Simulation summary

- Ca3Ni7B2 (R-3m): DFT (r2SCAN) mass density 5.79 g/cm3, crystal binding energy relative to isolated atoms 4.58 eV per atom, density of states at the Fermi level 0.21 per eV per atom
- hexagonal MnO2 (manganese(IV) oxide) (P6_3/m): r2SCAN+U mass density 4.69 g/cm3, formation energy with respect to competing phases 31 meV atom⁻¹; vs measured: MnO2 (pyrolusite, P42/mnm): density = 5 g/cm³
- cubic ErIr3B (Pm-3m): DFT (PBE) mass density 16.84 g/cm3, formation energy with respect to competing phases 6 meV atom⁻¹, density of states at the Fermi level 0.50 per eV per atom
- tetragonal CaBe2GeSi (P4/nmm): DFT (PBE) mass density 3.45 g/cm3, formation energy with respect to competing phases 5 meV atom⁻¹, crystal binding energy relative to isolated atoms 3.79 eV per atom, density of states at the Fermi level 0.17 per eV per atom
- orthorhombic K3AlSb2 (Ibam): DFT (PBE) mass density 2.77 g/cm3, formation energy with respect to competing phases -23 meV atom⁻¹, crystal binding energy relative to isolated atoms 2.35 eV per atom
- Mn3O4 (Pbam): DFT (r2SCAN) mass density 5.41 g/cm3, formation energy with respect to competing phases 80 meV atom⁻¹, crystal binding energy relative to isolated atoms 5.01 eV per atom; vs measured: Mn3O4 (I41/amd): density = 4.85 g/cm³ (native mineral), cohesive energy = 3226.6 kJ/mol (298 K)
- triclinic Co3ReO6 (P-1): r2SCAN+U mass density 6.92 g/cm3, formation energy with respect to competing phases 66 meV atom⁻¹
- tetragonal CsH4F5 (I-4): DFT (r2SCAN) mass density 2.91 g/cm3, formation energy with respect to competing phases 1 meV atom⁻¹, crystal binding energy relative to isolated atoms 3.44 eV per atom